DFT results

## rhombohedral Sr2Hf7O16 (R-3)
r2SCAN, quasi-harmonic to first order results
mean linear thermal expansion coefficient at 300 K from r2SCAN: 6.9 ppm/K
mean αL (r²SCAN, 300–1000 K): 8.0 ppm/K
r2SCAN Grüneisen parameter γ at 300 K: 1.56
(∂P/∂T)_V at 300 K (r2SCAN): 4.00 MPa/K

## pyrochlore La2Hf2O7 (Fd-3m)
r2SCAN, quasi-harmonic to first order results
mean linear thermal expansion coefficient at 300 K from r2SCAN: 9.0 ppm/K
mean αL (r²SCAN, 300–1000 K): 10.0 ppm/K
r2SCAN Grüneisen parameter γ at 300 K: 1.97
(∂P/∂T)_V at 300 K (r2SCAN): 4.65 MPa/K
measured: linear thermal expansion coefficient = 8.76 10⁻⁶/K